{"formula": "Nb₂FePd", "sg": "#123", "case": "(110) surface plane, 4.0 Å thin film", "xc": "HSE06", "density of states within about 0.2 eV of the Fermi level [states/eV per atom]": 0.654}
{"formula": "vanadium (V)", "case": "slab cut parallel to the (0001) plane, roughly 11 Å in thickness, outermost V sites occupied by Nb", "xc": "LDA", "density of states within about 0.2 eV of the Fermi level [states/eV per atom]": 1.589}
{"formula": "Sc₄PdAg₃", "sg": "#123", "case": "(110) surface plane, 4.7 Å thin film", "xc": "HSE03", "density of states within about 0.2 eV of the Fermi level [states/eV per atom]": 0.893}
{"formula": "Mn4RhCo3", "sg": "I4/mmm", "case": "(100) surface, 6.1 Å film", "xc": "HSE06", "density of states within about 0.2 eV of the Fermi level [states/eV per atom]": 0.281, "spin polarisation near the Fermi level [%]": 5.25, "largest spin moment on one atom [μB]": 4.069}